## Pb4Gd3BiO14 in No. 166
r2SCAN results
ab-plane hole mass: 3.9 m0
c-axis hole effective mass: 0.74 m0

## Ti2Fe2RhPtAl2 in No. 115
r2SCAN results
modulus of elasticity in shear: 83.5 GPa
Young's modulus: 216 GPa
negative ratio of transverse to axial strain: 0.29
theoretical density: 8.61 g/cc
hydrostatic bulk modulus: 176 GPa
A_U: 0.82

## eta-carbide-type Ti4Ni2O
r2SCAN results
size of the O NMR quadrupolar coupling C_Q: 0.199 MHz
highest pure quadrupole resonance frequency of oxygen: 0.060 MHz

## MgFeSi2O6 in No. 15
r²SCAN+U results
E(VB) − E(VB−1) in the spin channel of the valence-band maximum: 0.02 eV

## Ba2CaCrN4 in No. 59
r2SCAN results
remark: elastically unstable
theoretical density: 4.89 g/cc

## PdRhO3 in Cmmm
r2SCAN results
interband imaginary permittivity ε″ at 3 eV: 10
interband imaginary permittivity ε″ at 5 eV: 6.4

## ScCrO2Br2 in Pmm2
r²SCAN+U+rVV10 results
magnetization M: 0.50 μ_B/atom

## Bi2S6O21 in No. 2
r²SCAN+rVV10 results
C44: 28.1 GPa
C55: 20.4 GPa
C66: 19.0 GPa
C14: 2.3 GPa
C15: -6.7 GPa
C16: 6.2 GPa

## Na2TlAlF6 in R3
r²SCAN shifted to the HSE06 gap results
refractive index extrapolated to infinite wavelength: 1.51
high-frequency dielectric constant ε_∞: 2.29
real refractive index (589 nm): 1.53
zero-frequency electronic birefringence Δn(0): 0.003
optical birefringence at 589 nm: 0.001
Abbe number (ν_d): 44

## Ce2PmHoN4 in No. 10
HSE06 results
remark: 4f moments left out
magnitude of the largest Ce magnetic moment within atomic spheres: 0.89 μ_B

## La6Pt3Te in No. 11
r2SCAN results
lanthanum 5d density of states at the Fermi energy per eV per lanthanum atom: 1.14
lanthanum 4f density of states at the Fermi energy per eV per lanthanum atom: 0.11
platinum 5d density of states at the Fermi energy per eV per platinum atom: 0.079
tellurium 5s density of states at the Fermi energy per eV per tellurium atom: 0.015
tellurium 5p density of states at the Fermi energy per eV per tellurium atom: 0.083

## C2H7ClN4O4S in No. 2
r²SCAN+rVV10 results
electron DOS effective mass: 6.5 m0
conduction-band effective DOS at room temperature: 4.2e+20 cm^-3
spacing of the two lowest CBs: 0.34 eV
hole DOS effective mass: 22 m0
effective DOS N_v (T = 300 K): 2.6e+21 cm^-3
ΔE(VB1–VB2): 0.08 eV

## Mg4Ir2AlSi in No. 187
r2SCAN results
CIELAB lightness L*: 74
CIE 1976 a* coordinate: 0.00
b* coordinate in CIELAB colour space: -5
C* (CIELAB color): 5

## Hf6MnAl2 in P-62m
r2SCAN results
Hf–Mn nearest-neighbor distance: 2.64 angstrom
Hf–Al nearest-neighbor distance: 2.95 angstrom

## C4H9N in P21/c
r²SCAN+rVV10 results
C 2p PDOS per atom integrated over occupied states: 3.0
mean energy of the filled carbon 2p states measured from the valence band edge: -4.96 eV
H 1s PDOS per atom integrated over occupied states: 0.7
mean energy of the filled hydrogen 1s states measured from the valence band edge: -5.46 eV
N 2p PDOS per atom integrated over occupied states: 3.8
mean energy of the filled nitrogen 2p states measured from the valence band edge: -3.90 eV

## Ti6PtAl2 in No. 189
r2SCAN results
V/N: 16.8 Å3/atom

## Y2Rh4SnGe3 in P-4m2
r2SCAN results
Y 4d PDOS per atom integrated over occupied states: 1.9
band center ε_4d − E_F of occupied Y states: -2.56 eV
Rh 4d PDOS per atom integrated over occupied states: 8.4
band center ε_4d − E_F of occupied Rh states: -2.80 eV
Sn 5s PDOS per atom integrated over occupied states: 1.3
band center ε_5s − E_F of occupied Sn states: -8.30 eV

## KZr2(PO4)3 in R-3c
r2SCAN results
EFG V_zz (K): -2.83 ×10²¹ V/m²
quadrupole asymmetry parameter for potassium: 0.00
size of the K NMR quadrupolar coupling C_Q: 4.12 MHz
highest pure quadrupole resonance frequency of potassium: 2.06 MHz
EFG V_zz (Zr): -1.82 ×10²¹ V/m²
quadrupole asymmetry parameter for zirconium: 0.00

## Ra2YbSbO6 in Fm-3m, 121Sb Mössbauer spectrum
r2SCAN results
antimony isomer shift referenced to InSb: 8.10 mm/s
nuclear quadrupole coupling constant of antimony: 0.04 mm/s
EFG V_zz (Sb): -0.084 ×10²¹ V/m²
quadrupole asymmetry parameter for antimony: 0.10

## NiSbAsO6 in No. 163
r²SCAN+U results
EFG V_zz (O): -12.9 ×10²¹ V/m²
quadrupole asymmetry parameter for oxygen: 0.45
size of the O NMR quadrupolar coupling C_Q: 7.98 MHz
highest pure quadrupole resonance frequency of oxygen: 2.31 MHz

## Mn2WSi in Fm-3m
r2SCAN results
C_abs/V of a small sphere in water (400–700 nm): 4.5 μm²/μm³
C_abs/V of a small sphere in water (700–1350 nm): 0.59 μm²/μm³

## Ti4SnO10 in No. 2
r2SCAN results
C11: 257 GPa
C12: 151 GPa
C13: 146 GPa
C22: 308 GPa
C23: 123 GPa
C33: 406 GPa

## CaY2AlN in P4/mmm
r2SCAN results
solar absorptance at zero transmittance: 56 %
daylight transmission at 10 nm thickness: 25 %
spectral width of the hyperbolic regime: 0.00 eV
average imaginary part of the interband relative permittivity (800–2500 nm): 15

## C13H12Cl2N4OPb in No. 2
r²SCAN+rVV10 results
Pb 6s PDOS per atom integrated over occupied states: 2.0
mean energy of the filled lead 6s states measured from the valence band edge: -5.57 eV
Pb 6p PDOS per atom integrated over occupied states: 1.0
mean energy of the filled lead 6p states measured from the valence band edge: -2.61 eV
C 2p PDOS per atom integrated over occupied states: 2.7
mean energy of the filled carbon 2p states measured from the valence band edge: -5.36 eV

## Li6NBr3 in No. 225
r²SCAN + spin-orbit coupling results
spin splitting of the valence band: 0.00 meV
valence-band linear Rashba/Dresselhaus spin-splitting coefficient: 0.00 eV Å
conduction band spin-splitting energy: 0.00 meV
conduction-band spin-splitting coefficient α: 0.00 eV Å

## Cs2IrCl4F2 in C2/m
r²SCAN+rVV10 results
electron band mass: 20.00 m0

## Pt6Cu3Al in No. 11
r2SCAN results
plasma energy: 3.36 eV
rms band velocity at the Fermi level: 3.25 ×10⁵ m/s
ρ_0 × λ: 15.9 ×10⁻¹⁶ Ω m²
minimum plasma energy ħω_p: 2.85 eV
plasma frequency along the direction where it is highest: 3.91 eV
resistivity × MFP along the best axis: 11.5 ×10⁻¹⁶ Ω m²

## SrAg2SiSe2S2 in C2
r²SCAN shifted to the HSE06 gap results
refractive index at 589 nm for light polarized at 29° to a: 2.50
index of refraction at 589 nm for light polarized 12° from the c-axis: 2.68
refractive index along the b axis at 589 nm: 2.73

## Zr4Rh3Au in Imm2
r2SCAN results
zirconium 4d density of states at the Fermi energy per eV per zirconium atom: 1.06
rhodium 4d density of states at the Fermi energy per eV per rhodium atom: 0.30
gold 5d density of states at the Fermi energy per eV per gold atom: 0.078

## Y3Au2Al in P4/mmm
r2SCAN results
bulk modulus K: 83 GPa

## CaIrAlSi2 in No. 119
r2SCAN results
Fermi-level density of states: 0.25 per eV per atom

## RbLiPbO3 in No. 11
r2SCAN results
electron effective mass along b: 0.41 m0
effective electron mass at 12° to the [101] direction: 0.44 m0
effective electron mass at 10° to the [10−1] direction: 0.65 m0